Calculated properties

Formula; System; Functional; Remark; Result
gas-phase reaction TaCl4I + HI → TaCl3I2 + HCl; -; PW6B95-D3(BJ)//ωB97X-D3(BJ); the same calculation in ωB97M-V missed its lab check on activation energies; 298 K activation enthalpy for the singlet channel measured from the separated-reactant asymptote 20.0 kJ/mol
elementary step BHBr2* + * → BBr2* + H* on Mo(111); -; harmonic transition-state theory on optB88-vdW//rev-vdW-DF2; "the same calculation in rev-vdW-DF2 missed its lab check on barriers; only an estimate, as no saddle converged; further bonds break past the saddle"; base-10 logarithm of the per-site reverse rate constant in s⁻¹ at 300 °C and unit coverages 9.9
AlN(10-10) surface without adsorbates; "reaction Ga(C2H5)3(g) → Ga(C2H5)2* + C2H5* (dissociative adsorption; Ga(C2H5)2 goes to the N atom and C2H5 to the Al atom) at two top atoms that face each other across a trough (bare Al and bare N), 1.23 nm² cell"; RPBE//r²SCAN+rVV10; "r2SCAN+rVV10 missed its lab check on barriers; a higher saddle may lie on the way"; "activation energy with respect to the adsorbed reactant 0.18 eV; transition-state energy relative to the separated reactants -0.34 eV; activation energy of the reverse reaction 0.36 eV"
gaseous SeCl3; name: selenium trichloride; binary-encounter-Bethe (BEB) theory on Hartree-Fock orbitals with an ωB97M-V threshold; this method missed its lab check; peak value of the total electron ionisation cross-section Q_ion 12.8 Å²